Computed values

Calculations on ThCe2S5 [Pnma, no. 62] with r²SCAN shifted to the HSE06 gap yield a refractive index extrapolated to infinite wavelength of 2.52, an ε∞ of 6.33, a refractive index at a wavelength of 589 nm of 2.68, a long-wavelength birefringence of 0.038, a Δn at 589 nm of 0.105 and a threshold energy for direct absorption of 1 per micrometer of 2.25 eV.
With r²SCAN shifted to the HSE06 gap + spin-orbit coupling, we obtain for Bi2Au2Na3K [Pm, no. 6] a refractive index extrapolated to infinite wavelength of 4.00, an ε∞ of 16.0, a refractive index at a wavelength of 589 nm of 3.36, a long-wavelength birefringence of 1.972, a Δn at 589 nm of 0.854 and a threshold energy for direct absorption of 1 per micrometer of 0.72 eV.
With r²SCAN+rVV10 shifted to the HSE06 gap, we obtain for PuInKCl5 [P-1, no. 2] a refractive index extrapolated to infinite wavelength of 1.74, an ε∞ of 3.04, a refractive index at a wavelength of 589 nm of 1.77, a long-wavelength birefringence of 0.021, a Δn at 589 nm of 0.021 and an Abbe number of 35.
With r²SCAN shifted to the HSE06 gap + spin-orbit coupling, we obtain for Bi2Rb2S3F2 [C2/m, no. 12] a refractive index extrapolated to infinite wavelength of 2.82, an ε∞ of 7.96, a refractive index at a wavelength of 589 nm of 3.54, a long-wavelength birefringence of 0.962, a Δn at 589 nm of 1.887 and a threshold energy for direct absorption of 1 per micrometer of 1.42 eV.
With r²SCAN+rVV10 shifted to the HSE06 gap, we obtain for BiEuCa2Na3Sb2 [Amm2, no. 38] a refractive index extrapolated to infinite wavelength of 2.91, an ε∞ of 8.46, a refractive index at a wavelength of 589 nm of 3.16, a long-wavelength birefringence of 0.064, a Δn at 589 nm of 0.098 and a threshold energy for direct absorption of 1 per micrometer of 1.12 eV.
With r²SCAN+U shifted to the HSE06 gap, we obtain for cesium tetrafluoromanganate(II) (Cs2MnF4) [I4/mmm, no. 139] a refractive index extrapolated to infinite wavelength of 1.55, an ε∞ of 2.40, a refractive index at a wavelength of 589 nm of 1.56, a long-wavelength birefringence of 0.000, a Δn at 589 nm of 0.001 and an Abbe number of 72.
Calculations on Sr2FeTeO6 [P-1] with r²SCAN+U shifted to the HSE06 gap yield a refractive index extrapolated to infinite wavelength of 1.97, an ε∞ of 3.89, a refractive index at a wavelength of 589 nm of 2.02, a long-wavelength birefringence of 0.016, a Δn at 589 nm of 0.016 and a threshold energy for direct absorption of 1 per micrometer of 3.34 eV.
With r²SCAN shifted to the HSE06 gap, we obtain for ZnCe6Si2S14 [P3, no. 143] a refractive index extrapolated to infinite wavelength of 2.35, an ε∞ of 5.51, a refractive index at a wavelength of 589 nm of 2.44, a long-wavelength birefringence of 0.003, a Δn at 589 nm of 0.004 and an Abbe number of 19.
Calculations on magnesium germanium phosphide (MgGeP2) [P-4m2, no. 115] with r²SCAN shifted to the HSE06 gap yield a refractive index extrapolated to infinite wavelength of 2.91, an ε∞ of 8.47, a refractive index at a wavelength of 589 nm of 3.07, a long-wavelength birefringence of 0.024, a Δn at 589 nm of 0.273 and a threshold energy for direct absorption of 1 per micrometer of 1.17 eV.
With r²SCAN shifted to the HSE06 gap, we obtain for GaFeCrTi [F-43m, no. 216] a refractive index extrapolated to infinite wavelength of 4.27, an ε∞ of 18.2, a refractive index at a wavelength of 589 nm of 5.29, a threshold energy for direct absorption of 1 per micrometer of 1.92 eV, a calculated absorption threshold measured from the band-gap energy of 1.02 eV and a threshold energy for direct absorption of 10 per micrometer of 2.37 eV.
Calculations on VFrCl3 [P63/mmc, no. 194] with r²SCAN+U+rVV10 shifted to the HSE06 gap yield a refractive index extrapolated to infinite wavelength of 1.78, an ε∞ of 3.16, a refractive index at a wavelength of 589 nm of 1.80, a long-wavelength birefringence of 0.050, a Δn at 589 nm of 0.058 and an Abbe number of 43.
With r²SCAN shifted to the HSE06 gap, we obtain for PuSc2Ba3O9 [P-3m1, no. 164] a refractive index extrapolated to infinite wavelength of 2.07, an ε∞ of 4.29, a refractive index at a wavelength of 589 nm of 2.13, a long-wavelength birefringence of 0.029, a Δn at 589 nm of 0.042 and a threshold energy for direct absorption of 1 per micrometer of 2.78 eV.
Calculations on FrSmSe2O8 [P-3, no. 147] with r²SCAN shifted to the HSE06 gap yield a refractive index extrapolated to infinite wavelength of 1.62, an ε∞ of 2.61, a refractive index at a wavelength of 589 nm of 1.63, a long-wavelength birefringence of 0.022, a Δn at 589 nm of 0.023 and an Abbe number of 54.
With r²SCAN+U shifted to the HSE06 gap, we obtain for MoTa2K3O9 [C2/m, no. 12] a refractive index extrapolated to infinite wavelength of 2.32, an ε∞ of 5.36, a refractive index at a wavelength of 589 nm of 2.51, a long-wavelength birefringence of 0.033, a Δn at 589 nm of 0.103 and a threshold energy for direct absorption of 1 per micrometer of 2.69 eV.
As measured, BP (F-43m) has a refractive index of 3.34 (at 458 nm, 298 K, Brewster angle) and an electronic permittivity of 8.2 (zinc-blende). Calculations on zinc-blende BP [F-43m] with r²SCAN shifted to the HSE06 gap yield a refractive index extrapolated to infinite wavelength of 2.83, an ε∞ of 8.02, a refractive index at a wavelength of 589 nm of 2.95, a threshold energy for direct absorption of 1 per micrometer of 4.34 eV, a calculated absorption threshold measured from the band-gap energy of 2.38 eV and a threshold energy for direct absorption of 10 per micrometer of 4.43 eV.
With r²SCAN shifted to the HSE06 gap, we obtain for CrCu2SiS4 [I-42m, no. 121] a refractive index extrapolated to infinite wavelength of 2.71, an ε∞ of 7.32, a refractive index at a wavelength of 589 nm of 2.71, a long-wavelength birefringence of 0.095, a Δn at 589 nm of 0.921 and a threshold energy for direct absorption of 1 per micrometer of 1.68 eV.